Ba6YCr(BO3)6 [R-3]; HSE06 (remark: the magnetic order is undecided); total magnetic moment per atom 0.09 μB per atom